According to transition-state theory with Eckart tunneling on CCSD(T)//ωB97X-D3(BJ), the protonolysis reaction Al(C2H5)3(g) + PH3(g) → Al(C2H5)2(PH2)(g) + C2H6(g) (remark: the same calculation in ωB97M-V missed its lab check on rates) has a decadic logarithm of the reaction rate constant in cm³ per molecule per second at 100 °C in the high-pressure limit of -24.7, a decadic logarithm of the reaction rate constant in cm³ per molecule per second at 200 °C in the high-pressure limit of -22.4, a decadic logarithm of the reaction rate constant in cm³ per molecule per second at 300 °C in the high-pressure limit of -20.9 and a decadic logarithm of the reaction rate constant in cm³ per molecule per second at 400 °C in the high-pressure limit of -19.7.
At the DD-PBE0 on HSE06 geometries level, C on Ge's site next to a vacancy of Ge in diamond-cubic Ge (space group Fd-3m) (at the measured lattice, charge -3, spin 1/2, about Cs symmetry, nucleus: Ge with 3 Ge at 2.50 to 2.51 Å, 4.12 Å from the atom with the most spin, mean of 2 alike) shows a local spin population from Voronoi analysis of 0.012 electrons.
At the PBEsol on HSE06 geometries level, a Tc dopant on a Zr site (TcZr) in monoclinic zirconia (space group P21/c) (charge -3, spin 1, about C1 symmetry, nucleus: Zr with 7 O at 2.13 to 2.30 Å and 1 Tc at 2.71 Å, 2.71 Å from the atom with the most spin) (remark: this charge is never the stable one; the ground state is unsure) shows a local spin population from Voronoi analysis of -0.052 electrons.
According to RPBE on r2SCAN geometries, Mo on Al's site at the antiphase boundary on (110) in IrAl (space group Pm-3m) (with a shift of 1/2[1-11], after sliding sideways from the ideal structure) (remark: not checked against measurements; the guest's magnetic state differs between sites) has a segregation energy at the site closest to the fault plane (negative = bound) of -1.147 eV.
According to ωB97M-V with measured sublimation enthalpies and rev-vdW-DF2's formation energy of the solid, the reaction 2 Ni(acac)2(g) + 7 Al(CH3)3(g) → Ni2Al3(s) + 4 Al(acac)(CH3)2(g) + 13/4 C2H4(g) + 13/2 CH4(g) (acac: acetylacetonate) (remark: this method missed its lab check) has an enthalpy change of the reaction at 298 K of -13.11 eV.
At the rev-vdW-DF2//r2SCAN+rVV10 level, the reaction O(surface) + Cl2(g) → 2 Cl(surface) + 1/2 O2(g) on initially bare α-Al2O3(1-102), after replacing 1.6 O per nm² by 2 Cl each (1.22 nm² cell) (remark: not checked against measurements; a rebuilt layer, which a real surface needn't reach) shows a mean reaction energy between zero coverage and this coverage of -0.50 eV.
At the RPBE//rev-vdW-DF2 level, a SiH4 adsorbate on Si-terminated NiSi2(111) bearing 15.6 Ni atoms nm⁻² (1.15 nm² cell) (remark: the same calculation in rev-vdW-DF2 missed its lab check on clean surfaces) shows a binding energy to the surface (negative if bound) of -0.92 eV.
According to B3LYP-D4/C-PCM with no outer waters, aqueous [TaO(C2H3O2)(OH)4]²⁻ (distorted octahedral, singlet, ligand bound by 1 carboxyl O; ligand, in any protonation state: acetate) has an O–H bond length for the most positively charged H of 0.967 angstrom, a ZPE of 272.2 kJ mol⁻¹ and a CN(Ta) of 6.
According to ωB97M-V/SMD//B3LYP-D4, intermediate II of the aqueous-phase hydrolysis of Si–O in Si(OSiH3)(OH)2–OSiH3 (SiO2 cluster) (6 further explicit waters, in pure water, associative path; at this point: adduct) has a Si-O Wiberg bond order (bond to the leaving group) of 0.36, a net atomic charge of the silicon centre from intrinsic atomic orbitals of 1.88 e and a leaving-oxygen IAO charge of -0.85 e.
According to transition-state theory on r2SCAN+rVV10, the etch step (*Si)2(*SiCl)SnCl → the surface without it + SnCl2(g) (SnCl2 leaving, with its neighbour's Cl; Sn in place of the reacting Si atom) on Si(100)-(2×1):Cl with one Cl per dimer atom (1.18 nm² cell) (remark: this method missed its lab check on barriers; a structure isn't fully relaxed; for the first to leave a perfect terrace; the products lie above the transition state; the saddle may be that of another motion) has a base-10 logarithm of the rate constant k (s⁻¹) for crossing the activation barrier at 25 °C of -51.7, a base-10 logarithm of the rate constant k (s⁻¹) for crossing the activation barrier at 250 °C of -23.0 and a base-10 logarithm of the rate constant k (s⁻¹) for crossing the activation barrier at 600 °C of -7.7.
At the r2SCAN ΔSCF on r2SCAN+rVV10 geometries level, an O atom (bonded to C and Ru, and to Ru of the surface; O-C 1.29 Å, O-Ru 2.12 Å, O-surface Ru 2.30 Å; one of 2 alike) of intact adsorbed Ru(acac)3 on bare (0001)-oriented ruthenium surface (coverage 0.63 per nm²) (remark: not checked against measurements; partly dissociated, with a bond stretched by over 18%) shows a work-function-corrected O 1s binding energy shift vs. O with 2 bonded H neighbours in H2O vapour (Φ of the adsorbate-free surface added) of -2.90 eV, an initial-state O 1s binding energy shift (vs. O bound to 2 H in gaseous H2O, work function of the adsorbate-free surface added) of 2.22 eV and a final-state (FS) term of the O 1s CLS (ref. O bound to 2 H in H2O gas, adsorbate-free surface WF added) of -5.12 eV.
At the PBEsol on HSE06 geometries level, a Li dopant on a Ga site (LiGa) in monoclinic gallium oxide (charge +1, spin 3/2, on the Ga site with 4 O at a mean 1.84 Å, about Cs symmetry, nucleus: O with 3 Ga at 1.85 to 2.01 Å, 4.91 Å from the atom with the most spin, mean of 2 alike) (remark: the ground state is unsure) shows a ¹⁷O Fermi contact term of -9.15 MHz, a ¹⁷O dipolar hyperfine coupling T (A∥ = a_iso + 2T) of -11.0 MHz, a CQ(¹⁷O) of 2.07 MHz and a local spin population from Voronoi analysis of 0.204 electrons.
At the r2SCAN+rVV10 level, the TiC/ZnO/TiC stack in short circuit ((0001)-oriented wurtzite film, Ti-terminated (111) electrodes) (8 cation planes thick, rock-salt TiC strained to fit the film, single domain, planes counted from the interface that the polarization points away from) (remark: not checked against measurements; the electrode is strained by up to 5.7%; an interface reacted) shows an average cation charge from Bader analysis in cation layer 7 of 0.88 e and an average cation charge from Bader analysis in cation layer 8 of 0.37 e.
At the HSE06 ΔSCF level, a C atom (bonded to 3 Si at 1.78 Å; 2.0 Å from the defect's centre; 3.2 Å into the 4H-SiC from the interface at the C face (000-1) of 4H-SiC) at a Si vacancy (charge -3; spin moment 1 μB; 3.8 Å into the 4H-SiC from the interface at the C face (000-1) of 4H-SiC) in a stack of SiO2 on the polar faces of 4H-SiC (remark: atoms' shifts narrowly missed their lab check; one small model of the interface; the mean of any spin-split line) shows a ΔBE (C 1s, same atom, with defect minus without) of -3.22 eV.
According to HSE06 ΔSCF on r2SCAN geometries, an O atom (neighbours Ga at 1.85 Å (which has 4 O), Zn at 1.91 Å (4 O), In at 2.23 Å (5 O), In at 2.24 Å (6 O); 3.13 Å from the defect) at an O vacancy (charge +2; the missing O was bonded to 1 In and 2 Ga; nearest metals Ga at 1.7 Å, Ga at 2.2 Å, In at 2.3 Å, Zn at 3.1 Å and In at 3.3 Å) in amorphous InGaZnO_x (In/Ga/Zn molar ratio 2/1/1) (remark: not checked against measurements; a learned potential made the glass; includes a lasting rearrangement of the glass; without the cell's charged background, about 0.2 eV higher per unit of positive charge) has an O 1s chemical shift in binding energy, referenced to the average of all O sites in the defect-free film of 0.91 eV.
According to r2SCAN+rVV10, a free-standing (001) film of 6 cation layers cut from monoclinic (P21/c) ZrO2 (2×1 cell, bare, doped with 2 Gd for Zr and 1 O vacancy per 54 Å² cell, dopants in the second cation layer) (remark: not checked against measurements; includes a lasting rearrangement of the host) has a doping reaction energy (reactant: bixbyite Gd2O3, by-product: monoclinic ZrO2) of -0.142 eV per Gd and a vacuum-level step change ΔΔE_vac (doped minus undoped, dopant side minus opposite side) of -0.55 eV.
According to BEEF-vdW on rev-vdW-DF2 geometries, an ordered monolayer of the alkyne C8H6 (R-C≡CH → RCC* + ½ H2, R = phenyl) on bare (111)-oriented aluminum surface (remark: not checked against measurements; a thicker slab binds a little more weakly; a small difference, which magnifies errors) has an incremental reaction energy per added molecule (3.63 → 4.15 nm⁻², negative if exothermic) of -1.1 eV and an incremental reaction energy per added molecule (4.15 → 4.84 nm⁻², negative if exothermic) of -0.8 eV.
At the r2SCAN+rVV10 level, the band of the antisymmetric C-H stretch of CH3 bonded to Al (2 modes per cell) at the reacting site after the step AlMe2(OiPr) → AlMe(OiPr)* + Me* on Mo(110) with no preadsorbed species (1.1 nm² cell) (remark: such values missed their lab check in r2SCAN+rVV10; the product may have lower forms) shows an ω_harm (intensity-weighted mean) of 3088 1/cm, a 0→1 transition wavenumber (Morse oscillator estimate) of 2960 1/cm and a harmonic wavenumber after deuteration (H → D) of 2283 1/cm.
According to harmonic transition-state theory on rev-vdW-DF2, *CCO → *C2 + *O over Ir(100) (remark: this method missed its lab check on barriers) has a log10 kf(200 °C) in s⁻¹ of -14.0, a log10 kf(300 °C) in s⁻¹ of -9.5, a log10 kf(400 °C) in s⁻¹ of -6.3 and a log10 of the backward rate constant in site⁻¹ s⁻¹ at 300 °C and unit coverages of -0.3.
According to r2SCAN+rVV10, a ferroelectric o-phase (Pca21) Hf0.5Zr0.5O2 (001) layer between two grounded O-terminated IrO2 (100) contacts (8 cation planes thick, ordered alloy, rutile IrO2 strained to fit the film, abrupt single-domain model, polarization counted from cubic fluorite, with 1/2 O added and 1/2 H added for each outermost cation at its top interface, polarized toward the top interface, at the interface that the polarization points toward) (remark: not checked against measurements; the film reconstructed here) has an areal density of O(film)–Ir(electrode) contacts of 7.6 per nm², a shortest distance from a film oxygen atom to an electrode iridium atom of 1.96 angstrom, an average O(film)–Ir(electrode) contact distance of 2.02 angstrom, an areal density of Hf(film)–O(electrode) contacts of 5.0 per nm², a shortest distance from a film hafnium atom to an electrode oxygen atom of 2.15 angstrom and an average Hf(film)–O(electrode) contact distance of 2.40 angstrom.
According to ωB97X-D3(BJ), WH2F4 + SiH4 → WH3F3 + SiH3F (gas-phase ligand exchange) has a new W–H bond length in the first product of 1.72 angstrom, a first-product Mayer bond order for the newly created W–H bond of 0.82, a Hirshfeld charge q(W) in the first product of 0.69 e, a new Si–F bond length in the second product of 1.61 angstrom, a Mayer bond order of the new Si-F bond in the second product of 1.06 and a Hirshfeld (stockholder) charge on the second product's Si atom of 0.43 e.
According to harmonic transition-state theory on RPBE//rev-vdW-DF2, *CH3C(C)NH2 → *CH3C(C)NH + *H over Pt(111) has a log10 kf(200 °C) in s⁻¹ of 4.5, a log10 kf(300 °C) in s⁻¹ of 6.1, a log10 kf(400 °C) in s⁻¹ of 7.2 and a log10 of the backward rate constant in site⁻¹ s⁻¹ at 300 °C and unit coverages of 11.4.
At the LAK on r2SCAN geometries level, 4H-SiC (P63mc) with Cd on 6.25% of the Si sites (3.0×10²¹ cm⁻³) (periodic array of neutral dopants, site beside 4 C (hexagonal), at the undoped r2SCAN lattice, site symmetry 3m, no spin-orbit coupling) (remark: not checked against measurements; another form is close in energy, and other methods may prefer it; the conduction band edge is ill-defined) shows a shift on doping of the fourth-lowest level into which the conduction band edge splits (minority spin) of 0.732 eV and a spectral weight of the fourth-lowest level into which the conduction band edge splits (minority spin) of 9 %.
At the optB88-vdW on rev-vdW-DF2 geometries level, an ordered monolayer of the thiol C11H24OS (R-SH → RS* + ½ H2, R = 11-hydroxyundecyl) on bare (111)-oriented nickel surface (4.81 molecules per nm², 1 per cell) (remark: not checked against measurements) shows a per-molecule reaction energy ΔEr (from the uncoated surface and gaseous reactant, ΔEr < 0 favorable) of -2.93 eV.